Simulation summary

Formula & Symmetry & Case & Theory & Remark & Result \\
\hline
CoAsO4 & C2/m & (100) in-plane biaxial strain of +2.4% & HSE06+D3(BJ) & - & lowest optical phonon at the zone centre (negative if imaginary) 240.2 cm⁻¹ \\
BrCl & Cmcm & biaxially strained by +1% in the (100) plane, cell otherwise fixed & rVV10 & doubtful: it relaxed to a cell whose proportions differ from the given one's by over 8% & lowest optical phonon at the zone centre (negative if imaginary) 44.20 cm⁻¹ \\
ordered CdS0.75Te0.25 & P-4m2 & - & Stillinger-Weber (force field) & - & shear modulus (Hill average) 32.78 GPa; Young's modulus (Hill average) 82.23 GPa; elastic constant C11 98.62 GPa; elastic constant C12 28.48 GPa; elastic constant C13 38.81 GPa; elastic constant C33 92.88 GPa \\
V3Mo3Sn2 & R32 & - & AM05 & - & formation energy -0.1 eV per atom \\
Rb4HCl2Br & P2/m & uniaxially strained by -1% along [100] & HSE06 & - & volume 37 Å³ per atom \\
PdPtF6 & R-3 & uniaxially strained by -1% along [0001] & HSE06 & doubtful: it relaxed to a cell whose proportions differ from the given one's by over 8% & computed band gap 0.0 eV \\
CuGaSn & F-43m & - & N12 & without LO-TO splitting & highest zone-center phonon 163 cm⁻¹ \\
Rb2NbSeCl5 & I4mm & - & r²SCAN & - & formation energy -1.8 eV per atom \\